cubic Laves phase HoRh2 by r²SCAN => ε2^inter(0.5 eV) 81, ε2^inter(0.75 eV) 74, ε2^inter(1 eV) 61, ε2^inter(1.25 eV) 47, ε2^inter(1.5 eV) 49, ε2^inter(2 eV) 24
Ru2FeSi (Fm-3m) by r²SCAN => ε2^inter(0.5 eV) 25, ε2^inter(0.75 eV) 13, ε2^inter(1 eV) 18, ε2^inter(1.25 eV) 16, ε2^inter(1.5 eV) 14, ε2^inter(2 eV) 26
MgAg2 (I4/mmm) by r²SCAN => ε2^inter(0.5 eV) 15, ε2^inter(0.75 eV) 41, ε2^inter(1 eV) 16, ε2^inter(1.25 eV) 8.1, ε2^inter(1.5 eV) 6.1, ε2^inter(2 eV) 2.9
CoAl2 (Fd-3m) by r²SCAN => ε2^inter(0.5 eV) 19, ε2^inter(0.75 eV) 6.3, ε2^inter(1 eV) 20, ε2^inter(1.25 eV) 36, ε2^inter(1.5 eV) 32, ε2^inter(2 eV) 18